1. (110)-oriented Bi1 In1 Sn1 surface (F-43m, #216), 5.2 Å thin film: DFT-LDA density of states N(E) averaged over approximately E_F ± 0.2 eV 0.367 states/eV per atom